r²SCAN run on hexagonal C2 Ga1 Nb4 (space group P6_3/mmc) finished: bulk modulus K = 209 GPa
r²SCAN run on tetragonal Ge7 Ni4 Sc4 (space group I4/mmm) finished: heat of formation = -0.65 eV/atom
HSE run on Mg2Ge3O8 (space group P4332) finished: calculated Eg^dir = 5.40 eV, calculated band gap in the presence of spin-orbit coupling = 5.35 eV
HSE run on Ca2Ti3O8 (space group C2/m) finished: magnetic moment per atom = 0.00 Bohr magnetons per atom